DFT results

Within r2SCAN meta-GGA, Ga$_9$Zn$_2$Y$_3$ (Immm) is found to have a formation energy of -0.5 eV per atom.
Al$_3$In$_2$FeY$_3$ (P$\bar{6}$2m) was studied in r2SCAN meta-GGA, where its formation energy equals -0.5 eV per atom.
Within r²SCAN+rVV10, CdCaRbCl$_5$ (C2/c) is found to have a formation energy of -2.1 eV per atom.
RhFe$_2$Sc$_6$ (Immm) was studied in r2SCAN meta-GGA, where its formation energy equals -0.2 eV per atom.
Within r2SCAN meta-GGA, Sn$_2$Rh$_4$SrBa (P$\bar{6}$m2) is found to have a formation energy of -0.5 eV per atom.
Within r2SCAN meta-GGA, CuPd$_6$Sc (Fm$\bar{3}$m) is found to have a formation energy of -0.4 eV per atom.
Within r2SCAN meta-GGA, MgPd2Ga8 (C2/m) is found to have a formation energy of -0.2 eV per atom.
K3Dy2HoS6 (C2/m) was studied in r²SCAN+rVV10, where its formation energy equals -2.2 eV per atom.
NiPd3Sn2 (Ibam) was studied in r2SCAN meta-GGA, where its formation energy equals -0.4 eV per atom.
GaIr$_2$Ca$_2$Si (P4mm) was studied in r2SCAN meta-GGA, where its formation energy equals -0.8 eV per atom.
Within r2SCAN meta-GGA, AgY$_2$LiS$_4$ (P2/m) is found to have a formation energy of -1.8 eV per atom.
SnSrOTe (Pnma) was studied in r²SCAN+rVV10, where its formation energy equals -1.7 eV per atom.
Within r2SCAN meta-GGA, ordered V$_2$W$_{0.5}$Mo$_{0.5}$ (F$\bar{4}$3m) is found to have a formation energy of 0.0 eV per atom.
AuWNb$_2$ (Cmmm) was studied in r2SCAN meta-GGA, where its formation energy equals -0.1 eV per atom.
Within r²SCAN+rVV10, BaCaNi (P21/m) is found to have a formation energy of 0.0 eV per atom.
Within r2SCAN meta-GGA, Ta3Nb4Zn (P4/mmm) is found to have a formation energy of 0.0 eV per atom.
Within r2SCAN meta-GGA, Zn$_2$Pt$_3$Zr (P$\bar{3}$m1) is found to have a formation energy of -0.8 eV per atom.
ScCeSi$_3$ (Cmcm) was studied in r2SCAN meta-GGA, where its formation energy equals -0.7 eV per atom.
PuCs$_2$Br$_5$Cl (I4mm) was studied in r²SCAN+rVV10, where its formation energy equals -2.0 eV per atom.
La$_6$As$_2$P$_3$Se (C2/m) was studied in r²SCAN+rVV10, where its formation energy equals -1.9 eV per atom.
Within r2SCAN meta-GGA, Tb5O4(SeO3)2Cl3 (C2/m) is found to have a formation energy of -2.9 eV per atom.
Within r2SCAN meta-GGA, Ga$_4$IrCoY$_2$ (Amm2) is found to have a formation energy of -0.7 eV per atom.
SrTeS3 (Pnma) was studied in r²SCAN+rVV10, where its formation energy equals -1.0 eV per atom.
Pb2CdUO6 (P21/c) was studied in r2SCAN meta-GGA, where its formation energy equals -2.1 eV per atom.
Within r²SCAN+rVV10, Ca2Au2Bi (P4/mbm) is found to have a formation energy of -0.8 eV per atom.
Cu$_3$Ni$_{12}$V (P4/mmm) was studied in r2SCAN meta-GGA, where its formation energy equals 0.0 eV per atom.
Within r2SCAN meta-GGA, Ga$_3$PdLa$_3$ (C2/m) is found to have a formation energy of -0.7 eV per atom.
Within r2SCAN meta-GGA, DySrIO$_6$ (P$\bar{3}$1c) is found to have a formation energy of -2.1 eV per atom.
Within r2SCAN meta-GGA, EuRu2Ge2 (I4/mmm) is found to have a formation energy of -0.6 eV per atom.
RbKNa2O2 (P-3m1) was studied in r2SCAN meta-GGA, where its formation energy equals -1.2 eV per atom.
NbPtAuZn (P4mm) was studied in r2SCAN meta-GGA, where its formation energy equals -0.4 eV per atom.
PuRhMgO$_6$ (P$\bar{3}$1c) was studied in r²SCAN+U, where its formation energy equals -2.1 eV per atom.